Relaxed structures from a DFT study of these cases:
- an Al dangling bond (backed by three N) with Mg in place of the Al near the interface of Si3N4 on the polar faces of Al0.25Ga0.75N
- an Al dangling bond (backed by three N) near the interface of Si3N4 on the polar faces of Al0.25Ga0.75N

They can include metastable forms and reference structures, such as a clean host or a free molecule. Learned potentials proposed many of the starting structures, and made any amorphous part.

A periodic cell (Al19Ga55H20MgN146Si50, charge -1, net moment 1 μB), relaxed in r2SCAN:
291
Lattice="11.4786 0 0 -0.4415 11.4701 0 -0.3003 -0.2072 23.7841" pbc="T T T"
H 7.286 10.322 0.012
N 10.199 1.2 0.47
N 0.043 6.632 0.534
N 9.173 4.408 0.675
N 6.992 1.981 0.77
N 3.832 2.716 0.829
N 0.75 3.522 0.833
N 6.09 5.027 0.759
N 2.128 8.9 0.831
N 10.566 9.682 0.812
N 4.304 11.081 0.772
N 1.638 0.418 0.931
N 3.104 5.806 0.929
N 8.305 7.372 0.911
N 5.245 8.043 0.9
N 7.472 10.425 0.999
Ga 8.742 2.498 1.243
Ga 10.143 7.859 1.328
Al 9.254 10.97 1.311
Ga 6.538 0.28 1.419
Ga 3.359 0.895 1.437
Al 0.408 1.679 1.351
Ga 5.69 3.188 1.393
Ga 10.952 4.873 1.397
Ga 7.836 5.574 1.44
Al 4.764 6.27 1.443
Ga 1.795 7.05 1.369
Al 0.844 10.191 1.407
Ga 2.581 4.101 1.453
Ga 6.989 8.634 1.536
Ga 3.904 9.332 1.491
N 8.795 2.517 3.245
N 9.234 10.942 3.224
N 0.365 1.757 3.263
N 5.667 3.324 3.348
N 10.97 4.847 3.305
N 10.108 7.844 3.283
N 0.868 10.08 3.315
N 6.532 0.21 3.362
N 3.495 0.957 3.378
N 2.58 4.061 3.397
N 7.828 5.55 3.359
N 4.828 6.332 3.363
N 1.742 7.115 3.361
N 6.952 8.616 3.44
N 3.903 9.323 3.412
Ga 1.689 0.449 3.927
Ga 10.105 1.246 3.943
Ga 7.002 2.016 3.932
Ga 9.207 4.29 3.95
Al 3.046 5.832 3.927
Ga 10.554 9.652 3.927
Ga 3.907 2.758 3.987
Ga 0.81 3.519 3.97
Al 6.092 5.059 3.971
Ga -0.026 6.611 3.988
Ga 8.336 7.346 3.972
Al 5.222 8.081 4.011
Al 2.143 8.859 3.993
Ga 7.461 10.438 3.966
Ga 4.35 11.147 4.034
N 3.006 5.849 5.846
N 1.702 0.467 5.891
N 10.108 1.235 5.889
N 6.994 1.962 5.895
N 3.903 2.756 5.924
N 0.782 3.546 5.919
N 9.261 4.306 5.892
N 6.114 5.047 5.852
N -0.02 6.561 5.933
N 8.341 7.364 5.902
N 5.2 8.135 5.887
N 2.175 8.855 5.89
N 10.546 9.655 5.871
N 7.431 10.46 5.911
N 4.38 11.133 5.98
Al 6.56 0.217 6.535
Ga 8.77 2.505 6.516
Ga 5.677 3.264 6.537
Ga 2.576 4.055 6.531
Al 10.991 4.806 6.527
Ga 7.882 5.562 6.499
Ga 4.782 6.325 6.52
Al 1.729 7.101 6.495
Ga 10.121 7.876 6.527
Ga 6.987 8.65 6.507
Al 3.901 9.37 6.527
Ga 9.222 10.922 6.543
Ga 3.463 0.97 6.568
Ga 0.394 1.742 6.584
Ga 0.842 10.15 6.553
N 6.557 0.221 8.433
N 8.763 2.513 8.447
N 10.998 4.798 8.414
N 7.835 5.561 8.429
N 1.736 7.104 8.38
N 6.957 8.634 8.446
N 3.934 9.335 8.413
N 3.445 1.01 8.522
N 5.641 3.293 8.49
N 2.623 4.015 8.482
N 4.838 6.326 8.473
N 10.113 7.909 8.458
N 0.864 10.196 8.514
N 9.229 10.919 8.48
N 0.434 1.703 8.55
Ga 9.209 4.316 9.035
Ga -0.032 6.608 9.03
Ga 8.326 7.367 9.018
Al 5.236 8.1 9.034
Ga 10.092 1.24 9.141
Ga 6.993 2.005 9.101
Al 3.908 2.767 9.106
Al 6.117 5.042 9.05
Ga 3.03 5.822 9.095
Ga 2.163 8.865 9.129
Ga 7.455 10.416 9.098
Ga 4.331 11.14 9.067
Al 1.745 0.452 9.196
Ga 0.851 3.527 9.171
Ga 10.574 9.694 9.183
N 6.136 5.018 10.94
N 8.351 7.387 10.925
N 5.229 8.097 10.919
N 9.968 1.29 11.046
N 3.911 2.78 11.008
N 9.193 4.325 10.958
N 2.991 5.865 11.038
N -0.013 6.67 10.95
N 4.317 11.046 11.005
N 1.816 0.385 11.096
N 7.02 1.996 11.07
N 0.845 3.604 11.131
N 2.202 8.802 11.091
N 7.467 10.404 11.054
N 10.582 9.746 11.177
Ga 10.973 4.892 11.521
Ga 6.513 0.162 11.593
Al 8.772 2.584 11.581
Ga 5.672 3.253 11.636
Ga 7.867 5.63 11.581
Ga 4.798 6.289 11.555
Ga 10.108 7.92 11.596
Ga 6.998 8.609 11.569
Al 3.944 9.273 11.611
Ga 3.535 0.968 11.674
Mg 0.368 1.685 11.729
Al 1.679 7.078 11.675
Ga 2.599 4.085 11.774
Ga 9.184 11.039 11.778
Ga 0.953 10.133 11.879
H 3.949 1.2 13.324
N 6.082 -0.047 13.412
N 8.936 2.948 13.397
N 10.783 5.213 13.458
N 8.072 5.78 13.502
N 5.006 6.116 13.457
N 9.992 7.828 13.497
N 6.978 8.284 13.459
N 1.396 7.146 13.555
N 4.061 8.688 13.568
N 5.568 3.17 13.708
N 2.95 4.28 13.658
N 1.593 9.822 13.84
N 8.98 0.009 13.851
H -0.022 4.543 13.855
Si 9.141 4.571 13.934
H 6.537 3.392 13.957
Si 8.396 7.423 14.005
Si 5.489 7.62 14.046
H 4.264 9.626 13.954
Si -0.217 6.848 14.113
Si 4.556 4.658 14.2
H 0.443 2.612 14.331
Si 2.386 8.337 14.323
Si 5.49 1.308 14.364
H 9.283 10.977 14.375
Si 6.92 11.195 14.504
Si 8.782 1.722 14.575
N 0.538 3.379 15
N 7.183 1.398 15.122
Si 2.167 3.895 15.109
Si 0.872 10.599 15.1
N 1.482 0.812 15.35
N 9.191 4.331 15.606
N 10.651 10.628 15.551
N 3.349 2.721 15.701
N 8.461 7.865 15.719
N 4.61 0.428 15.763
N 10.058 1.837 15.781
N 5.682 7.646 15.764
N 6.56 10.174 15.801
N 4.697 4.823 15.94
N -0.387 6.798 15.873
Si 10.595 3.454 16.026
N 2.797 8.037 16.021
Si -0.143 0.796 16.132
Si 2.99 1.16 16.135
H 9.047 5.132 16.206
N 1.938 5.243 16.246
Si 7.025 8.589 16.295
Si 4.523 3.327 16.824
Si 9.801 7.59 16.75
Si 4.364 7.92 16.756
N 1.287 10.046 16.758
Si 5.239 10.857 16.773
H 6.381 2.028 16.887
Si 3.437 5.383 17.048
Si 0.491 5.75 17.001
Si -0.364 10.197 17.165
Si 2.501 9.164 17.45
N 4.236 9.562 17.405
N 11.063 4.206 17.467
N 5.678 2.343 17.566
H 6.802 6.045 17.692
N 2.563 1.347 17.785
N 10.306 8.912 17.807
N -0.163 0.315 17.866
N 9.391 6.437 17.943
N 6.844 0.114 18.031
N 3.484 3.993 18.048
N 4.048 6.687 17.955
N 7.081 8.76 18.012
H 2.007 0.612 18.195
N 0.601 6.736 18.445
H 8.746 2.133 18.482
Si 7.921 5.992 18.646
Si 7.361 10.355 18.733
Si 2.654 2.727 18.785
Si 10.052 3.882 18.904
Si 5.911 1.272 18.997
N 9.627 2.202 18.987
N 8.345 4.426 19.191
Si 10.56 6.509 19.225
N 2.094 8.844 19.192
Si 10.347 0.681 19.28
N 8.967 10.666 19.369
Si 10.103 9.293 19.504
Si 6.493 8.121 19.573
Si 4.266 6.272 19.673
N 4.968 -0.063 19.808
N 1.28 3.023 19.818
Si 1.599 7.262 19.794
N 10.917 4.973 19.933
N 3.788 2.304 19.983
N 5.417 4.901 20.015
N 2.557 5.853 20.131
N 7.491 6.858 20.104
N 4.886 7.918 20.127
N 6.385 2.476 20.22
N 9.896 7.766 20.177
N 6.628 9.751 20.174
Si 7.101 4.041 20.288
N 2.131 0.314 20.366
Si 1.709 10.059 20.437
Si 1.113 4.649 20.466
N -0.037 9.885 20.464
Si 3.764 0.742 20.647
Si 4.882 3.368 20.603
Si 4.773 9.736 20.654
Si 1.117 1.594 20.906
N 10.978 0.933 20.999
H -0.395 10.701 20.976
Si 8.688 7.37 21.323
N 0.702 7.365 21.416
H 0.161 8.23 21.376
N 3.13 9.874 21.531
Si 7.253 10.092 21.77
N 8.36 0.281 22.017
N 7.344 4.315 22.028
N 0.767 4.826 22.18
N 9.541 6.027 22.217
N 8.199 8.745 22.173
N 4.065 0.941 22.327
N 4.503 3.645 22.262
N 5.523 10.146 22.26
H 7.559 0.822 22.367
Si 9.802 1.254 22.376
N 1.662 2.295 22.391
N 10.103 3.034 22.375
H 5.47 6.137 22.386
Si -0.166 6.241 22.501
Si 8.953 4.402 22.685
Si 5.761 4.747 22.791
Si 4.043 10.827 22.808
Si 3.418 2.412 22.893
Si 0.365 3.348 22.895
H 1.904 8.673 23.593
H 10.214 9.453 23.572
H 7.948 7.324 23.685
H 4.974 7.897 23.663

A periodic cell (Al19Ga55H20MgN146Si50), relaxed in r2SCAN:
291
Lattice="11.4786 0 0 -0.4415 11.4701 0 -0.3003 -0.2072 23.7841" pbc="T T T"
H 7.29 10.326 0.016
N 10.197 1.202 0.474
N 0.042 6.633 0.535
N 9.173 4.409 0.677
N 6.991 1.983 0.777
N 3.831 2.717 0.829
N 0.749 3.523 0.835
N 6.088 5.027 0.758
N 2.125 8.903 0.836
N 10.564 9.685 0.818
N 4.303 11.084 0.773
N 1.636 0.421 0.939
N 3.101 5.807 0.938
N 8.304 7.374 0.913
N 5.244 8.046 0.902
N 7.472 10.427 1.004
Ga 8.742 2.5 1.243
Ga 10.141 7.861 1.327
Al 9.253 10.973 1.316
Ga 6.537 0.281 1.42
Ga 3.358 0.897 1.438
Al 0.406 1.681 1.355
Ga 5.689 3.19 1.393
Ga 10.951 4.874 1.398
Ga 7.834 5.574 1.438
Al 4.764 6.272 1.442
Ga 1.792 7.052 1.369
Al 0.841 10.193 1.412
Ga 2.578 4.1 1.454
Ga 6.988 8.636 1.536
Ga 3.903 9.334 1.491
N 9.233 10.945 3.232
N 0.362 1.759 3.271
N 8.795 2.517 3.251
N 10.969 4.848 3.309
N 10.107 7.848 3.286
N 0.866 10.084 3.322
N 6.53 0.211 3.366
N 3.491 0.959 3.383
N 5.665 3.325 3.351
N 2.577 4.06 3.402
N 7.828 5.551 3.36
N 4.828 6.333 3.363
N 1.739 7.118 3.365
N 6.952 8.618 3.443
N 3.9 9.326 3.415
Ga 1.686 0.452 3.929
Ga 10.105 1.248 3.949
Ga 7.001 2.018 3.929
Ga 9.205 4.29 3.949
Al 3.045 5.834 3.919
Ga 10.552 9.655 3.929
Ga 3.906 2.758 3.986
Ga 0.808 3.52 3.972
Al 6.091 5.061 3.968
Ga -0.029 6.614 3.986
Ga 8.336 7.347 3.969
Al 5.22 8.083 4.007
Al 2.141 8.862 3.993
Ga 7.46 10.44 3.965
Ga 4.347 11.149 4.032
N 3.005 5.851 5.843
N 1.697 0.47 5.905
N 10.11 1.236 5.904
N 6.996 1.964 5.899
N 3.902 2.756 5.927
N 0.78 3.546 5.929
N 9.258 4.305 5.897
N 6.113 5.048 5.852
N -0.024 6.565 5.936
N 8.342 7.365 5.904
N 5.198 8.136 5.885
N 2.17 8.86 5.895
N 10.544 9.659 5.879
N 7.431 10.462 5.916
N 4.376 11.136 5.983
Al 6.556 0.22 6.529
Ga 8.769 2.506 6.517
Ga 5.676 3.265 6.532
Ga 2.578 4.059 6.521
Al 10.987 4.811 6.521
Ga 7.88 5.564 6.494
Ga 4.781 6.327 6.511
Al 1.727 7.102 6.488
Ga 10.119 7.881 6.527
Ga 6.984 8.649 6.498
Al 3.901 9.371 6.521
Ga 9.22 10.923 6.544
Ga 3.461 0.971 6.568
Ga 0.393 1.744 6.595
Ga 0.839 10.151 6.556
N 6.551 0.223 8.431
N 10.993 4.809 8.412
N 7.835 5.561 8.428
N 1.735 7.103 8.376
N 6.955 8.63 8.439
N 3.933 9.335 8.41
N 3.438 1.008 8.531
N 8.764 2.51 8.458
N 5.639 3.292 8.489
N 2.628 4.02 8.476
N 4.839 6.325 8.467
N 10.112 7.923 8.466
N 0.859 10.196 8.529
N 9.222 10.92 8.492
N 0.432 1.708 8.591
Ga 9.207 4.32 9.031
Al 6.116 5.042 9.045
Ga -0.033 6.62 9.024
Ga 8.324 7.367 9.012
Al 5.234 8.097 9.025
Ga 10.077 1.236 9.141
Ga 6.985 2.006 9.095
Al 3.906 2.767 9.102
Ga 0.857 3.561 9.146
Ga 3.035 5.828 9.086
Ga 2.167 8.859 9.115
Ga 7.439 10.409 9.078
Ga 4.327 11.138 9.06
Al 1.75 0.443 9.204
Ga 10.569 9.701 9.191
N 6.137 5.014 10.937
N -0.015 6.689 10.945
N 8.352 7.388 10.922
N 5.226 8.094 10.911
N 3.904 2.777 11.006
N 9.196 4.323 10.955
N 2.996 5.873 11.029
N 7.434 10.395 11.036
N 4.302 11.045 11
N 1.797 0.383 11.138
N 9.968 1.272 11.077
N 7.02 1.993 11.066
N 0.855 3.654 11.116
N 2.206 8.795 11.08
N 10.572 9.769 11.21
Mg 0.38 1.753 11.503
Ga 10.964 4.918 11.517
Ga 6.493 0.165 11.582
Al 8.765 2.587 11.582
Ga 5.669 3.25 11.632
Ga 7.867 5.63 11.579
Ga 4.802 6.289 11.552
Ga 10.102 7.924 11.603
Ga 6.988 8.595 11.563
Al 3.948 9.269 11.606
Ga 3.537 0.967 11.69
Al 1.682 7.075 11.672
Ga 9.118 11.014 11.747
Ga 2.615 4.104 11.769
Ga 0.973 10.096 11.865
H 3.922 1.186 13.312
N 6.091 -0.04 13.404
N 8.958 2.947 13.39
N 10.787 5.218 13.453
N 8.074 5.778 13.498
N 5.013 6.117 13.451
N 1.396 7.149 13.548
N 9.991 7.831 13.498
N 6.98 8.288 13.453
N 2.958 4.288 13.649
N 4.058 8.693 13.56
N 5.574 3.161 13.709
N 9.009 -0.003 13.817
H -0.018 4.543 13.843
N 1.575 9.822 13.824
Si 9.148 4.574 13.931
H 6.543 3.391 13.953
Si 8.395 7.423 14.007
Si 5.49 7.623 14.044
H 4.263 9.629 13.95
Si -0.215 6.851 14.115
Si 4.563 4.661 14.2
Si 2.386 8.338 14.318
Si 5.52 1.312 14.374
H 0.495 2.57 14.397
H 9.294 10.96 14.369
Si 6.938 11.184 14.485
Si 8.796 1.724 14.565
N 0.549 3.391 14.986
N 7.21 1.387 15.112
Si 2.177 3.914 15.105
Si 0.88 10.592 15.106
N 1.475 0.817 15.307
N 10.657 10.626 15.545
N 9.195 4.325 15.601
N 4.619 0.439 15.749
N 3.348 2.73 15.69
N 8.46 7.862 15.716
N 10.082 1.835 15.752
N 5.682 7.653 15.758
N 6.575 10.177 15.79
N 4.698 4.826 15.937
N -0.386 6.799 15.869
Si 10.604 3.457 16.021
N 2.796 8.05 16.013
Si -0.14 0.789 16.142
Si 2.989 1.168 16.114
H 9.042 5.119 16.209
N 1.942 5.257 16.236
Si 7.028 8.59 16.296
Si 4.521 3.331 16.822
Si 9.8 7.587 16.751
Si 4.364 7.926 16.751
N 1.295 10.061 16.756
Si 5.25 10.864 16.769
H 6.393 2.042 16.897
Si 3.438 5.389 17.046
Si 0.494 5.755 17.002
Si -0.362 10.193 17.165
N 4.24 9.571 17.392
N 11.071 4.205 17.461
Si 2.507 9.172 17.451
N 5.675 2.347 17.562
H 6.806 6.045 17.688
N 2.553 1.351 17.76
N 10.308 8.91 17.804
N -0.163 0.313 17.861
N 9.394 6.432 17.941
N 4.047 6.694 17.949
N 6.843 0.119 18.026
N 3.478 3.995 18.039
N 7.08 8.764 18.009
H 2.037 0.601 18.194
N 0.602 6.741 18.442
H 8.724 2.138 18.524
Si 7.921 5.99 18.645
Si 7.36 10.358 18.733
Si 2.653 2.726 18.777
Si 10.054 3.884 18.901
Si 5.902 1.274 18.999
N 9.634 2.203 18.974
N 8.347 4.425 19.19
Si 10.562 6.509 19.225
N 2.095 8.849 19.186
Si 10.347 0.682 19.282
N 8.968 10.668 19.362
Si 10.102 9.293 19.504
Si 6.495 8.123 19.572
Si 4.267 6.275 19.672
N 4.967 -0.068 19.804
N 1.287 3.023 19.818
Si 1.6 7.264 19.792
N 10.922 4.973 19.928
N 3.802 2.295 19.958
N 5.417 4.9 20.009
N 2.559 5.856 20.127
N 7.492 6.858 20.1
N 4.886 7.921 20.123
N 6.389 2.475 20.218
N 9.894 7.766 20.174
N 6.63 9.753 20.172
Si 7.102 4.041 20.288
N 2.132 0.317 20.355
Si 1.709 10.061 20.435
Si 1.118 4.65 20.466
N -0.037 9.887 20.458
Si 3.765 0.739 20.644
Si 4.882 3.367 20.597
Si 4.773 9.736 20.655
Si 1.118 1.595 20.905
N 10.978 0.933 20.997
H -0.395 10.701 20.973
Si 8.687 7.369 21.323
N 0.701 7.366 21.412
H 0.16 8.23 21.373
N 3.129 9.876 21.529
Si 7.252 10.092 21.771
N 8.361 0.281 22.016
N 7.342 4.317 22.028
N 0.769 4.827 22.18
N 9.542 6.027 22.215
N 8.199 8.744 22.174
N 4.063 0.942 22.323
N 4.499 3.645 22.256
N 5.522 10.147 22.259
H 7.558 0.825 22.357
Si 9.801 1.255 22.377
N 1.661 2.294 22.391
N 10.103 3.034 22.376
H 5.464 6.137 22.383
Si -0.166 6.241 22.5
Si 8.952 4.402 22.686
Si 5.758 4.748 22.788
Si 4.043 10.829 22.808
Si 3.416 2.412 22.893
Si 0.365 3.349 22.896
H 1.9 8.678 23.598
H 10.214 9.458 23.578
H 7.947 7.327 23.686
H 4.974 7.9 23.665

A periodic cell (Al19Ga55H20MgN146Si50, charge -2), relaxed in r2SCAN:
291
Lattice="11.4786 0 0 -0.4415 11.4701 0 -0.3003 -0.2072 23.7841" pbc="T T T"
H 7.275 10.321 0.012
N 10.203 1.191 0.462
N 0.048 6.634 0.521
N 9.169 4.408 0.667
N 6.984 1.98 0.759
N 3.826 2.715 0.825
N 0.747 3.518 0.828
N 6.087 5.025 0.757
N 2.124 8.9 0.832
N 10.563 9.682 0.814
N 4.301 11.078 0.769
N 1.637 0.416 0.928
N 3.103 5.804 0.925
N 8.302 7.374 0.907
N 5.242 8.04 0.899
N 7.468 10.424 0.997
Ga 8.736 2.493 1.251
Ga 10.143 7.855 1.328
Al 9.251 10.971 1.314
Ga 6.537 0.283 1.425
Ga 3.356 0.894 1.441
Al 0.403 1.675 1.35
Ga 5.687 3.184 1.398
Ga 10.947 4.872 1.399
Ga 7.837 5.574 1.441
Al 4.762 6.268 1.446
Ga 1.792 7.048 1.369
Al 0.84 10.19 1.411
Ga 2.574 4.1 1.455
Ga 6.986 8.633 1.539
Ga 3.9 9.33 1.492
N 9.23 10.942 3.225
N 0.362 1.754 3.263
N 8.786 2.519 3.253
N 10.966 4.844 3.309
N 10.105 7.843 3.284
N 0.867 10.078 3.317
N 6.527 0.21 3.366
N 3.492 0.957 3.381
N 5.662 3.324 3.35
N 2.575 4.06 3.4
N 7.822 5.552 3.36
N 4.824 6.33 3.365
N 1.742 7.114 3.362
N 6.946 8.617 3.443
N 3.899 9.322 3.414
Ga 1.684 0.449 3.93
Ga 10.099 1.248 3.944
Ga 6.999 2.017 3.942
Al 3.043 5.831 3.93
Ga 10.549 9.651 3.93
Ga 3.904 2.757 3.991
Ga 0.803 3.516 3.974
Ga 9.202 4.289 3.956
Al 6.09 5.059 3.974
Ga -0.03 6.608 3.987
Ga 8.335 7.346 3.975
Al 5.218 8.081 4.013
Al 2.141 8.857 3.994
Ga 7.46 10.439 3.971
Ga 4.347 11.146 4.037
N 3.005 5.848 5.849
N 1.701 0.467 5.899
N 10.107 1.234 5.896
N 6.99 1.96 5.908
N 3.902 2.755 5.93
N 0.78 3.544 5.93
N 9.258 4.307 5.904
N 6.111 5.047 5.857
N -0.019 6.56 5.937
N 8.338 7.364 5.908
N 5.197 8.134 5.89
N 2.175 8.853 5.893
N 10.545 9.654 5.878
N 7.427 10.461 5.92
N 4.376 11.131 5.987
Al 6.555 0.217 6.539
Ga 8.769 2.503 6.521
Ga 5.675 3.264 6.542
Ga 2.574 4.054 6.532
Al 10.988 4.807 6.528
Ga 7.881 5.562 6.504
Ga 4.78 6.325 6.521
Al 1.728 7.1 6.495
Ga 10.119 7.874 6.528
Ga 6.984 8.649 6.508
Al 3.899 9.369 6.528
Ga 9.221 10.922 6.546
Ga 3.461 0.969 6.572
Ga 0.39 1.74 6.591
Ga 0.84 10.148 6.555
N 6.55 0.222 8.441
N 10.995 4.803 8.42
N 7.83 5.561 8.439
N 1.736 7.102 8.384
N 3.933 9.334 8.418
N 3.441 1.01 8.535
N 8.762 2.511 8.461
N 5.637 3.295 8.5
N 2.626 4.016 8.489
N 4.837 6.328 8.478
N 10.111 7.911 8.465
N 6.954 8.633 8.451
N 0.865 10.194 8.523
N 9.225 10.919 8.492
N 0.432 1.703 8.574
Ga 9.207 4.316 9.036
Ga -0.034 6.613 9.03
Ga 8.324 7.367 9.019
Al 5.235 8.1 9.036
Ga 10.085 1.237 9.149
Ga 6.989 2.006 9.104
Al 3.907 2.767 9.111
Al 6.114 5.044 9.054
Ga 3.032 5.824 9.095
Ga 2.164 8.862 9.126
Ga 7.447 10.415 9.093
Ga 4.327 11.139 9.07
Al 1.744 0.446 9.196
Ga 0.852 3.54 9.162
Ga 10.572 9.694 9.186
N 6.136 5.022 10.945
N 8.351 7.387 10.932
N 5.229 8.1 10.924
N 3.913 2.78 11.017
N 9.193 4.324 10.965
N 2.993 5.867 11.042
N -0.012 6.677 10.954
N 4.307 11.049 11.015
N 1.802 0.381 11.119
N 9.972 1.282 11.076
N 7.021 1.995 11.079
N 0.851 3.626 11.134
N 2.208 8.795 11.095
N 7.452 10.402 11.053
N 10.581 9.754 11.197
Ga 10.969 4.902 11.519
Ga 6.505 0.163 11.596
Mg 0.379 1.72 11.618
Al 8.769 2.584 11.588
Ga 5.677 3.259 11.642
Ga 7.866 5.631 11.582
Ga 4.799 6.293 11.556
Ga 10.106 7.923 11.598
Ga 6.997 8.607 11.57
Al 3.946 9.274 11.614
Ga 3.529 0.971 11.68
Al 1.681 7.075 11.677
Ga 2.608 4.091 11.777
Ga 9.158 11.021 11.769
Ga 0.961 10.112 11.872
N 6.084 -0.058 13.416
H 3.997 1.229 13.37
N 8.943 2.949 13.404
N 10.784 5.216 13.461
N 8.072 5.78 13.508
N 5.006 6.127 13.459
N 9.994 7.827 13.502
N 6.982 8.287 13.463
N 1.399 7.145 13.559
N 4.062 8.693 13.575
N 5.58 3.193 13.704
N 2.96 4.287 13.66
H -0.018 4.545 13.849
N 1.595 9.818 13.845
N 8.981 0.016 13.862
Si 9.143 4.574 13.936
H 6.549 3.409 13.958
Si 8.397 7.424 14.008
Si 5.492 7.627 14.049
H 4.264 9.633 13.957
Si -0.215 6.849 14.114
Si 4.569 4.664 14.198
Si 2.39 8.335 14.327
Si 5.459 1.301 14.35
H 0.468 2.603 14.353
H 9.278 10.976 14.385
Si 6.917 11.202 14.51
Si 8.773 1.726 14.581
N 0.548 3.384 14.998
N 7.174 1.402 15.122
Si 2.179 3.902 15.109
Si 0.882 10.593 15.107
N 1.479 0.814 15.329
N 10.66 10.624 15.549
N 9.196 4.33 15.609
N 3.353 2.718 15.698
N 8.463 7.867 15.722
N 4.604 0.414 15.773
N 10.068 1.838 15.771
N 5.685 7.647 15.767
N 6.561 10.175 15.805
N 4.701 4.823 15.94
N -0.384 6.799 15.874
Si 10.602 3.454 16.024
N 2.799 8.038 16.025
Si -0.143 0.792 16.134
Si 2.99 1.157 16.13
H 9.056 5.13 16.211
N 1.944 5.246 16.246
Si 7.028 8.592 16.297
Si 4.528 3.326 16.819
Si 9.804 7.59 16.752
Si 4.367 7.918 16.76
N 1.296 10.056 16.765
Si 5.238 10.855 16.779
H 6.379 2.021 16.877
Si 3.443 5.382 17.048
Si 0.496 5.751 17.002
Si -0.359 10.197 17.166
N 4.242 9.557 17.412
N 11.069 4.206 17.463
Si 2.506 9.163 17.454
N 5.681 2.341 17.56
H 6.809 6.045 17.686
N 2.551 1.35 17.774
N 10.312 8.911 17.806
N -0.163 0.314 17.859
N 9.396 6.435 17.943
N 6.846 0.114 18.032
N 3.488 3.99 18.042
N 4.052 6.685 17.955
N 7.084 8.76 18.013
H 2.013 0.611 18.198
N 0.605 6.737 18.442
H 8.737 2.137 18.482
Si 7.924 5.991 18.645
Si 7.363 10.355 18.734
Si 2.657 2.727 18.78
Si 10.053 3.883 18.9
Si 5.909 1.273 18.995
N 9.628 2.203 18.968
N 8.346 4.425 19.187
Si 10.565 6.509 19.226
N 2.096 8.842 19.189
Si 10.35 0.685 19.276
N 8.97 10.667 19.361
Si 10.104 9.294 19.504
Si 6.497 8.121 19.575
Si 4.27 6.27 19.674
N 4.969 -0.065 19.803
N 1.286 3.024 19.811
Si 1.603 7.259 19.792
N 10.921 4.971 19.926
N 3.798 2.297 19.967
N 5.418 4.897 20.007
N 2.562 5.851 20.127
N 7.493 6.856 20.1
N 4.889 7.916 20.126
N 6.388 2.475 20.214
N 9.895 7.766 20.173
N 6.631 9.751 20.173
Si 7.102 4.041 20.288
N 2.134 0.313 20.355
Si 1.711 10.057 20.435
Si 1.116 4.646 20.466
N -0.035 9.885 20.459
Si 3.766 0.739 20.645
Si 4.883 3.366 20.599
Si 4.775 9.737 20.654
Si 1.118 1.593 20.897
N 10.982 0.934 20.977
H -0.392 10.706 20.968
Si 8.691 7.366 21.325
N 0.705 7.359 21.402
H 0.167 8.225 21.368
N 3.131 9.874 21.525
Si 7.254 10.095 21.771
N 8.362 0.28 22.009
N 7.342 4.316 22.023
N 0.767 4.821 22.175
N 9.543 6.023 22.206
N 8.198 8.744 22.165
N 4.065 0.94 22.321
N 4.5 3.643 22.255
N 5.522 10.148 22.255
H 7.566 0.824 22.366
Si 9.815 1.24 22.385
N 1.663 2.294 22.38
N 10.103 3.029 22.367
H 5.466 6.129 22.377
Si -0.164 6.239 22.501
Si 8.953 4.397 22.684
Si 5.76 4.742 22.794
Si 4.043 10.827 22.811
Si 3.415 2.41 22.893
Si 0.361 3.342 22.893
H 1.899 8.674 23.594
H 10.22 9.459 23.573
H 7.942 7.325 23.681
H 4.97 7.892 23.663
